Calculated properties

At the MACE-MPA-0+D3(BJ) (machine-learned potential) level, B3N2P (Amm2, orthorhombic) shows a volume of 10.9 Å³/atom. According to HSE06@PBE, GeSi2O6 (C2, monoclinic) (-2.4% biaxial strain in the (001) plane, other dimensions held) has a calculated min. direct gap of 6.922 eV. At the LDA level, Ge5C3 (Cm, monoclinic) (+3% biaxial strain in the (001) plane) shows a calculated bandgap energy of 0.00 eV. At the PBE+D3(BJ) level, Nb2Re2Se7Te (Pm, monoclinic) (+1.5% biaxial strain in the (001) plane) shows a density of states within about 0.4 eV of the Fermi energy of 0.554 states/eV per atom, a strain-induced change in total energy of 5.218 meV atom⁻¹ and a mean biaxial stress (tension positive) of 2.675 GPa.